DFT results

O vacancy in amorphous In–Ga–Zn–O with a cation ratio In:Ga:Zn of 1:4:1 (mean over sites) was studied in HSE06 (relaxed in HSE06) (remark: a learned potential made the glass; not checked against measurements), where its lowest single-hop barrier (charge +2, the vacancy moves) equals 0.75 eV.

interstitial H in amorphous InGaZnO₄ (cooling rate of 3 × 10¹² K/s) (mean over sites) was studied in HISS (remark: a learned potential made the glass; not checked against measurements), where its lowest single-hop barrier (charge +1, the proton moves to another O) equals 0.72 eV.

an O vacancy holding two H in amorphous In-Ga oxide (In:Ga = 2:1) (mean over sites) was studied in HSE06 hybrid DFT (remark: a learned potential made the glass; not checked against measurements; only 4 of 8 sites gave a value; in r2SCAN it would probably ionise first at some sites), where its lowest single-hop barrier (charge 0, from two H on metals to one H on metal and a hydroxyl) equals 1.31 eV.

an O vacancy holding two H in amorphous In-Ga-Zn oxide (In:Ga:Zn = 1:3:2) (mean over sites) was studied in HSE06 (relaxed in HSE06) (remark: a learned potential made the glass; not checked against measurements), where its lowest single-hop barrier (charge 0, from two H on metals to H2) equals 1.41 eV and its lowest single-hop barrier (charge 0, from two H on metals to one H on metal and a hydroxyl) equals 1.48 eV.

O vacancy in amorphous In–Ga–Zn–O with a cation ratio In:Ga:Zn of 3:1:1 (mean over 3 sites with 2 In + 1 Ga around the O site) was studied in HSE06 hybrid DFT (remark: a learned potential made the glass; not checked against measurements), where its lowest single-hop barrier (charge +2, the vacancy moves) equals 0.35 eV.

Within DD-PBE0, vacant O site in amorphous In–Ga oxide (In:Ga = 3:1) (mean over sites) (remark: a learned potential made the glass; not checked against measurements) is found to have a lowest single-hop barrier (charge +2, the vacancy moves) of 0.48 eV.

an O vacancy holding one H in amorphous In-Ga-Zn oxide (In:Ga:Zn = 2:1:2) (mean over sites) was studied in DD-PBE0 (remark: a learned potential made the glass; not checked against measurements; in r2SCAN it would probably ionise first at some sites), where its lowest single-hop barrier (charge +1, from H on metal to a hydroxyl) equals 1.30 eV.

the V_O-2H complex in a-InZnO with In:Zn = 1:1 (mean over sites) was studied in HSE06 (relaxed in HSE06) (remark: a learned potential made the glass; not checked against measurements; a larger cell would probably lower r2SCAN's barrier at most sites), where its lowest single-hop barrier (charge 0, from two H on metals to H2) equals 1.24 eV and its lowest single-hop barrier (charge 0, from two H on metals to one H on metal and a hydroxyl) equals 1.04 eV.